Computed values

[r2SCAN] CaHf2Rh3 [P4/mmm, no. 123], (100) surface, terminated by half a layer of CaHf2 over 3 Rh: outward relaxation of surface Ca atoms relative to the slab center = -0.06 Å, outward relaxation of surface Hf atoms relative to the slab center = -0.26 Å
[r2SCAN+U] NaFeF3 (sodium iron trifluoride) [Cmcm, no. 63], (011) surface, terminated by F over F and F: outward relaxation of surface F atoms relative to the slab center = -0.12 Å
[r2SCAN+rVV10] Sr3Se2S [Immm, no. 71], (010) surface, terminated by Sr3Se2S over Sr3Se2S: outward relaxation of surface Sr atoms relative to the slab center = -0.07 Å, outward relaxation of surface Se atoms relative to the slab center = 0.05 Å, outward relaxation of surface S atoms relative to the slab center = -0.07 Å
[r2SCAN] UCr5P3 [P2_1/m, no. 11], (100) surface, terminated by Cr over P and Cr: outward relaxation of surface Cr atoms relative to the slab center = 0.04 Å
[r2SCAN] Cu2As [P4/nmm, no. 129], (101) surface, terminated by Cu over Cu and As: outward relaxation of surface Cu atoms relative to the slab center = -0.78 Å
[r2SCAN] Rb2U2O7 (rubidium diuranate) [P2_1/c, no. 14], (001) surface, terminated by half a layer of O over O and O: outward relaxation of surface O atoms relative to the slab center = -0.53 Å
[r2SCAN] SrCoGa4 [Pmma, no. 51], (101) surface, terminated by half a layer of Ga over Sr: outward relaxation of surface Ga atoms relative to the slab center = -0.07 Å
[r2SCAN] CsCN7 (cesium 5-azidotetrazolate) [P2_12_12_1, no. 19], (001) surface, terminated by N over N: outward relaxation of surface N atoms relative to the slab center = -0.17 Å
[r2SCAN] CaPdIn4 [Cmcm, no. 63], (100) surface, terminated by CaPdIn4 over CaPdIn4: outward relaxation of surface Ca atoms relative to the slab center = -0.10 Å, outward relaxation of surface Pd atoms relative to the slab center = -0.13 Å
[r2SCAN] Gd4Al4O11 [Pm, no. 6], (010) surface, terminated by half a layer of Gd2O over 2 O: outward relaxation of surface Gd atoms relative to the slab center = -0.21 Å, outward relaxation of surface O atoms relative to the slab center = 0.06 Å
[r2SCAN+U] AgCrF4 [P2_1/c, no. 14], (10-1) surface, terminated by F over F and AgCr: outward relaxation of surface F atoms relative to the slab center = -0.08 Å
[r2SCAN] Ca3SeS2 [P-3m1, no. 164], (10-11) surface, terminated by half a layer of Ca over S, Ca and Se: outward relaxation of surface Ca atoms relative to the slab center = -0.24 Å
[r2SCAN] La2RhAl3 [P6_3/mmc, no. 194], (0001) surface, terminated by half a layer of Rh over La: outward relaxation of surface Rh atoms relative to the slab center = -0.43 Å
[r2SCAN] SrBi2B4O10 [P-1], (001) surface, ending in O over O and BiO: outward relaxation of surface O atoms relative to the slab center = -0.41 Å
[r2SCAN] half-Heusler TmNiBi, (110) surface, terminated by TmNiBi over TmNiBi: outward relaxation of surface Bi atoms relative to the slab center = 0.19 Å, outward relaxation of surface Tm atoms relative to the slab center = -0.10 Å, outward relaxation of surface Ni atoms relative to the slab center = -0.20 Å
[r2SCAN] SrMg2Ir [Cmcm, no. 63], (100) surface, terminated by SrMg2Ir over SrMg2Ir: outward relaxation of surface Mg atoms relative to the slab center = -0.04 Å, outward relaxation of surface Sr atoms relative to the slab center = -0.02 Å, outward relaxation of surface Ir atoms relative to the slab center = -0.19 Å
[r2SCAN+U] SrMn(SO4)2 [R-3, no. 148], (10-14) surface, terminated by O over O and O: outward relaxation of surface O atoms relative to the slab center = -0.07 Å
[r2SCAN] Sr2Zn2As3 [C2/m], (001) surface, ending in Sr over As: outward relaxation of surface Sr atoms relative to the slab center = -0.19 Å
[r2SCAN] CdZnO2 [Pna2_1, no. 33], (100) surface, terminated by CdZnO over O: outward relaxation of surface Zn atoms relative to the slab center = -0.42 Å, outward relaxation of surface Cd atoms relative to the slab center = -0.20 Å, outward relaxation of surface O atoms relative to the slab center = -0.05 Å
[r2SCAN] Hf2S [P63/mmc], (0001) surface, ending in half a plane of S over Hf: outward relaxation of surface S atoms relative to the slab center = -0.16 Å
[r2SCAN] Ca2ZnSi3 [Fmmm, no. 69], (010) surface, terminated by half a layer of Ca over ZnSi3: outward relaxation of surface Ca atoms relative to the slab center = -0.16 Å
[r2SCAN] Cs2S2O6 (cesium dithionate) [P6_3mc, no. 186], (10-10) surface, terminated by Cs (out of CsS2) over O, 2 O, 2 S (out of CsS2) and 2 O: outward relaxation of surface Cs atoms relative to the slab center = -0.07 Å
[r2SCAN] CaAgP [P-62m, no. 189], (10-10) surface, terminated by half a layer of CaAgP over Ag: outward relaxation of surface Ca atoms relative to the slab center = -0.07 Å, outward relaxation of surface Ag atoms relative to the slab center = -0.37 Å, outward relaxation of surface P atoms relative to the slab center = 0.01 Å
[r2SCAN+rVV10] AuAlTe2 [Ibam], (010) surface, ending in Te over AuAl: outward relaxation of surface Te atoms relative to the slab center = 0.03 Å